First-principles data

monoclinic Mn2O(PO4) [C2/c, #15] by HSE -> calculated band gap 1.87 eV
tetragonal RhAuAl2 [P4/mmm, #123] by r²SCAN -> calculated band gap 0.00 eV
tetragonal CrSiPO [P4/nmm, #129] by r²SCAN -> calculated band gap 0.00 eV
monoclinic CaMn2O6 [C2/m, #12] by HSE -> calculated band gap 1.76 eV